compound	symmetry	method	result
AgAuSe	P21	r2SCAN+rVV10	mean vibrational frequency 107 1/cm; Debye temperature θD from the average phonon frequency 205 K; width of the largest phonon bandgap 6 1/cm; vibrational zero-point energy 19.9 meV atom⁻¹; specific heat cv at 298 K 0.189 kJ/(kg K)
1T-platinum diselenide	P-3m1, no. 164	r2SCAN+rVV10	mean vibrational frequency 166 1/cm; Debye temperature θD from the average phonon frequency 318 K; width of the largest phonon bandgap 0 1/cm; vibrational zero-point energy 30.8 meV atom⁻¹; specific heat cv at 298 K 0.200 kJ/(kg K)
Sr2TeI2	P-3m1, no. 164	r2SCAN+rVV10	Sr-projected ⟨ωph⟩ 106 1/cm; Te-projected ⟨ωph⟩ 89 1/cm; I-projected ⟨ωph⟩ 69 1/cm
La4Ba3O9	R3, no. 146	DFT-r2SCAN	Ba-projected ⟨ωph⟩ 90 1/cm; La-projected ⟨ωph⟩ 138 1/cm; O-projected ⟨ωph⟩ 287 1/cm
potassium cyanamide	C2/m, no. 12	DFT-r2SCAN	K-projected ⟨ωph⟩ 127 1/cm; C-projected ⟨ωph⟩ 844 1/cm; N-projected ⟨ωph⟩ 498 1/cm
CdI2-type cobalt bromide	-	r2SCAN+U+rVV10	Co-projected ⟨ωph⟩ 150 1/cm; Br-projected ⟨ωph⟩ 121 1/cm
SnPtO4	I41md, no. 109	DFT-r2SCAN	Pt-projected ⟨ωph⟩ 203 1/cm; Sn-projected ⟨ωph⟩ 217 1/cm; O-projected ⟨ωph⟩ 494 1/cm
ZnVSiO5	P-1	r2SCAN+U	Zn-projected ⟨ωph⟩ 168 1/cm; V-projected ⟨ωph⟩ 316 1/cm; Si-projected ⟨ωph⟩ 576 1/cm; O-projected ⟨ωph⟩ 491 1/cm
CdCu2GeTe3S	Cm, no. 8	r2SCAN+rVV10	Cu-projected ⟨ωph⟩ 122 1/cm; Cd-projected ⟨ωph⟩ 95 1/cm; Ge-projected ⟨ωph⟩ 180 1/cm; Te-projected ⟨ωph⟩ 116 1/cm; S-projected ⟨ωph⟩ 257 1/cm
SnEuSbO6	P312, no. 149	DFT-r2SCAN	Eu-projected ⟨ωph⟩ 123 1/cm; Sn-projected ⟨ωph⟩ 212 1/cm; Sb-projected ⟨ωph⟩ 239 1/cm; O-projected ⟨ωph⟩ 446 1/cm
SnSc3B	Pm-3m, no. 221	DFT-r2SCAN	mean vibrational frequency 246 1/cm; Debye temperature θD from the average phonon frequency 471 K; width of the largest phonon bandgap 127 1/cm; vibrational zero-point energy 45.7 meV atom⁻¹; specific heat cv at 298 K 0.409 kJ/(kg K)
Co21W2B6	Fm-3m, no. 225	DFT-r2SCAN	W-projected ⟨ωph⟩ 133 1/cm; Co-projected ⟨ωph⟩ 234 1/cm; B-projected ⟨ωph⟩ 533 1/cm
PbZrS3	Pnma	DFT-r2SCAN	Pb-projected ⟨ωph⟩ 58 1/cm; Zr-projected ⟨ωph⟩ 148 1/cm; S-projected ⟨ωph⟩ 231 1/cm
La4MnOSe6	P63mc	DFT-r2SCAN	La-projected ⟨ωph⟩ 106 1/cm; Mn-projected ⟨ωph⟩ 124 1/cm; O-projected ⟨ωph⟩ 330 1/cm; Se-projected ⟨ωph⟩ 127 1/cm
HfSiS	P4/nmm, no. 129	DFT-r2SCAN	Hf-projected ⟨ωph⟩ 134 1/cm; Si-projected ⟨ωph⟩ 320 1/cm; S-projected ⟨ωph⟩ 284 1/cm
MnGaAlSe4	I-4	r2SCAN+rVV10	Mn-projected ⟨ωph⟩ 164 1/cm; Ga-projected ⟨ωph⟩ 176 1/cm; Al-projected ⟨ωph⟩ 313 1/cm; Se-projected ⟨ωph⟩ 148 1/cm
Zn2CdO3	Cc, no. 9	DFT-r2SCAN	Cd-projected ⟨ωph⟩ 121 1/cm; Zn-projected ⟨ωph⟩ 181 1/cm; O-projected ⟨ωph⟩ 430 1/cm
triclinic bismuth tantalate	-	DFT-r2SCAN	Bi-projected ⟨ωph⟩ 98 1/cm; Ta-projected ⟨ωph⟩ 178 1/cm; O-projected ⟨ωph⟩ 412 1/cm
CrCaBaF7	P2/c, no. 13	r2SCAN+U	Ba-projected ⟨ωph⟩ 94 1/cm; Ca-projected ⟨ωph⟩ 228 1/cm; Cr-projected ⟨ωph⟩ 348 1/cm; F-projected ⟨ωph⟩ 287 1/cm
ScMgYSe4	Imma, no. 74	r2SCAN+rVV10	Y-projected ⟨ωph⟩ 146 1/cm; Mg-projected ⟨ωph⟩ 233 1/cm; Sc-projected ⟨ωph⟩ 195 1/cm; Se-projected ⟨ωph⟩ 139 1/cm
FeYSr2O5	Cmc21, no. 36	r2SCAN+U	Sr-projected ⟨ωph⟩ 141 1/cm; Y-projected ⟨ωph⟩ 197 1/cm; Fe-projected ⟨ωph⟩ 267 1/cm; O-projected ⟨ωph⟩ 374 1/cm
InYSeS	P-6m2, no. 187	r2SCAN+rVV10	Y-projected ⟨ωph⟩ 146 1/cm; In-projected ⟨ωph⟩ 48 1/cm; Se-projected ⟨ωph⟩ 129 1/cm; S-projected ⟨ωph⟩ 202 1/cm
BaGe	Cmcm	DFT-r2SCAN	Ba-projected ⟨ωph⟩ 79 1/cm; Ge-projected ⟨ωph⟩ 121 1/cm
CuBiS	P1, no. 1	DFT-r2SCAN	Bi-projected ⟨ωph⟩ 71 1/cm; Cu-projected ⟨ωph⟩ 113 1/cm; S-projected ⟨ωph⟩ 238 1/cm